Within optPBE-vdW, the (100) surface of Sc2SbSe (space group Pnma) (16.9 Å film) is found to have a N(E) within ~0.2 eV of E_F of 0.590 states/eV per atom.

A (110) film of MgTiZn2 (about 9 Å thick, with Al for the outermost Mg) was studied in PBEsol, where its N(E) within ~0.2 eV of E_F equals 0.620 states/eV per atom.

The (11-20) surface plane of BiCdSb (space group P3m1, No. 156) (thickness t = 6.4 Å) was studied in PBEsol, where its N(E) within ~0.2 eV of E_F equals 0.228 states/eV per atom.

N5Zr4 (space group I4/m, No. 87) was studied in HSE06, where its N(E) within ~0.2 eV of E_F equals 0.162 states/eV per atom.

Within r2SCAN, the (0001) surface plane of Fe6Ge4Mg (space group R-3m, No. 166) (thickness t = 13.0 Å) is found to have a N(E) within ~0.2 eV of E_F of 0.434 states/eV per atom, a spin polarization near the Fermi level of -15.72 % and a maximum site-projected spin moment of 2.831 Bohr magnetons.

Within LDA, a thin film exposing the (101) face of Si2Ti2W (thickness t ≈ 11 Å (ordered-cell indices), Nb substitution at the outermost Ti sites) is found to have a N(E) within ~0.2 eV of E_F of 0.530 states/eV per atom.

The (11-20) surface plane of C40 Si2Ta (thickness t = 7.9 Å) was studied in PBEsol, where its N(E) within ~0.2 eV of E_F equals 0.515 states/eV per atom.

Within WC, MnSbTi (space group P4/nmm, No. 129) is found to have a N(E) within ~0.2 eV of E_F of 0.544 states/eV per atom, a Hill-averaged shear modulus G_H of 47.41 GPa, a Hill Young's modulus E_H of 126.4 GPa, an elastic stiffness c11 of 209.3 GPa, an elastic stiffness c12 of 94.59 GPa and an elastic stiffness c13 of 73.51 GPa.